Calculated properties

crystal & symmetry & case & method & remark & result \\
\hline
MoFeIr2 & P4/mmm & uniaxial [001] strain of +2.4% & mTASK & - & computed energy gap 0.00 eV \\
TiFe2In & P4/mmm & - & r²SCAN & doubtful: it relaxed to a cell whose proportions differ from the given one's by over 8% & heat of formation 0.01 eV/atom \\
MoVPt2S8 & P2 & using the MoVPt2Se8 cell parameters & r2SCAN+rVV10 & - & largest on-site spin moment 1.416 μB \\
BeCu2PbS4 & I-42m & - & r²SCAN & - & D(E) averaged from about 0.2 eV below to about 0.2 eV above EF 0.334 states/eV per atom \\
Ca2SiSe4 & P21/m & - & TM & - & me* 0.60 m_e \\
GeSi4C & Imm2 & +2.4% uniaxial strain along [010], other dimensions held & PBEsol & - & D(E) averaged from about 0.2 eV below to about 0.2 eV above EF 0.045 states/eV per atom; elastic strain energy 6.720 meV per atom; uniaxial stress σ (positive in tension) 5.394 GPa \\
AgSbTe & Pnma & - & r²SCAN & - & heat of formation -0.06 eV/atom \\
Ag6CdGe & P4/mmm & - & PET-OMat-S (machine-learned potential) & - & C44 27.90 GPa; ν_VRH 0.413 \\